{"formula": "tetragonal Hf2ZrSiO8", "sg": "I-4", "xc": "MACE-MPA-0+D3(BJ) (machine-learned potential)", "mixing energy relative to HfSiO4 and HfZrO4 in the I41/a structure [meV/atom]": -3.633}
{"formula": "eta2-AlCu", "sg": "C2/m", "xc": "r²SCAN", "N(E) within ~0.4 eV of EF [states/eV per atom]": 0.207}